Rb2InGaSe4 (I-42m); MACE-MPA-0 (machine-learned potential); lowest optical-branch frequency at the BZ center (negative for an imaginary mode): 41.66 cm-1
WTaFe₂ (#225); PBEsol; lowest optical-branch frequency at the BZ center (negative for an imaginary mode): 154.5 cm-1
B2NP (R3m), +0.8% uniaxial strain along [0001]; PBEsol; lowest optical-branch frequency at the BZ center (negative for an imaginary mode): 291.8 cm-1
ordered Si₀.₃₇₅Ge₀.₆₂₅ (#25), -0.75% biaxial strain in the (100) plane; GFN1-xTB (tight binding); lowest optical-branch frequency at the BZ center (negative for an imaginary mode): 66.11 cm-1
ordered CuS₀.₅Te₀.₅ (#156); PET-OMAD-S (machine-learned potential); lowest optical-branch frequency at the BZ center (negative for an imaginary mode): 29.93 cm-1
K2PdC2 (P-3m1); PBEsol; lowest optical-branch frequency at the BZ center (negative for an imaginary mode): 52.67 cm-1; ε∞ (isotropic average): 5.668; zero-frequency electronic refractive index (directional average): 2.381
MoTe₂, two-dimensional crystal, -2.4% biaxial strain in its plane; Stillinger-Weber (force field); lowest optical-branch frequency at the BZ center (negative for an imaginary mode): 116.6 cm-1
Sb2Te3, sheet; PET-MAD-S 1.6 (machine-learned potential); lowest optical-branch frequency at the BZ center (negative for an imaginary mode): 46.56 cm-1
InTe (#187), +0.75% biaxial strain in the (0001) plane; PBE+D3(BJ); lowest optical-branch frequency at the BZ center (negative for an imaginary mode): 20.17 cm-1
ordered Sn₀.₁Si₀.₄Ge₀.₅ (#119), -3.6% biaxial strain in the (001) plane; r²SCAN; lowest optical-branch frequency at the BZ center (negative for an imaginary mode): 54.23 cm-1
Co₃GeSi₂ (#65); PET-OMat-S (machine-learned potential); lowest optical-branch frequency at the BZ center (negative for an imaginary mode): 17.95 cm-1
AgO (#14), +0.8% biaxial strain in the (001) plane; PBE; lowest optical-branch frequency at the BZ center (negative for an imaginary mode): 52.11 cm-1
graphite (C) (#194); optB88-vdW; lowest optical-branch frequency at the BZ center (negative for an imaginary mode): 48.18 cm-1
beta-tin Si (#141), +2.4% uniaxial strain along [110], other dimensions held; PBEsol; lowest optical-branch frequency at the BZ center (negative for an imaginary mode): 124.0 cm-1
MoSeTe (#160); PBE+D3(BJ); lowest optical-branch frequency at the BZ center (negative for an imaginary mode): 139.1 cm-1
In2GaAlP4 (Cm), -3% biaxial strain in the (001) plane; r²SCAN; lowest optical-branch frequency at the BZ center (negative for an imaginary mode): 53.57 cm-1; ε∞ (isotropic average): 8.889; zero-frequency electronic refractive index (directional average): 2.981